First-principles data

At the PBEsol ΔSCF on r²SCAN+rVV10 geometries level, a Cl atom (bonded to Zr, and to Hf of the surface; one of 2 alike) of intact adsorbed ZrCl4 on HfO2(001) (monoclinic, fluorinated, bridging F: 7.6 nm⁻²) (coverage 0.95 per nm²) (remark: its lab check passed, but had no case like this; one of several forms of this termination; the surface is metastable, as it has a lower form) shows a Cl 2p3/2 BE (vs. E_vac of the adsorbate-free surface, one-point calibration to experiment) of 204.68 eV.